Calculated properties

PBE predicts that Mg5In2 (C2/m) has a mean interatomic distance between indium and its 10 nearest neighbouring atoms of 3.067 Å.